Simulation summary

P-62m Pd2Si(0001) on Pnma IrSi(010) was studied in r2SCAN+rVV10, where its work of separation equals 3.34 J/m², its d_min (film–substrate) equals 2.25 Å and its work function difference (Pd2Si minus IrSi) equals -0.31 eV.
monolayer GaS on RuO2(110) was studied in r2SCAN+rVV10 with HSE06 band edges (remark: this method failed a lab check: a barrier's change between two contacts, against spectra), where its barrier height Φ_Bn equals 1.867 eV and its barrier height Φ_Bp equals 1.407 eV.
monoclinic NbSb2 (20-1) on tetragonal SrHCl (001) was studied in r2SCAN+rVV10 (remark: this method failed a lab check: work of separation), where its work of separation equals 0.24 J/m².
cubic PtSn2 (111) on orthorhombic CaTiO3 (010) was studied in r2SCAN+rVV10 (remark: this method failed a lab check: work of separation), where its work of separation equals 0.79 J/m².